Calculated properties

Ge7Si (space group P3m1), substitutional manganese on the silicon site, site fraction 1/4 by HSE06 -> calculated occupied-unoccupied gap 0.000 eV, net spin magnetic moment per cell 3 μ_B, maximum local spin moment 3.866 μ_B
hexagonal GeSb4Te7 (space group P-3m1) by LDA -> calculated occupied-unoccupied gap 0.049 eV
Li2ZrTeO6 (space group R3), substitutional lead on the lithium site (site 2 of 2), 25% Pb doping by PBE -> calculated occupied-unoccupied gap 0.000 eV
Ge5C3 (space group P-43m), neutral carbon vacancy defect, 32 atoms/cell by SCAN -> calculated occupied-unoccupied gap 0.131 eV